formula & case & method & remark & Arrhenius E$_a$ of the reaction from the adsorbed state at 250 °C [eV] & log10 of the rate constant from the adsorbed state in s⁻¹ at 250 °C & log10(k_−1/s⁻¹) for the reverse step at 250 °C & base-10 logarithm of the reactive sticking coefficient, 250 °C \\
\hline
a-SiO$_2$ (4.1 OH/nm²) & reaction OH* + Hthd → thd* + H2O (Hthd = 2,2,6,6-tetramethyl-3,5-heptanedione (enol)), A = 1.45 nm², P = 10 Pa & transition-state theory on ωB97M-V//r2SCAN+rVV10 & r2SCAN+rVV10 missed its lab check on sticking probabilities; one patch of a glass that a learned potential made; the slab has a lower form & 1.25 & -0.1 & 5.4 & -7.0 \\